When NbP (Fdd2) is calculated with PBE, the lattice constant a is 4.733 Å, the lattice constant b is 4.736 Å, the lattice constant c is 11.42 Å, the density is 6.429 g/cm³, the mean distance to the nearest neighbour is 2.541 Å and the mean distance from Nb to its 6 nearest neighbours is 2.546 Å. In the lab, NbP (tetragonal, I41md) shows a density of 6.5 g/cm³ (298 K).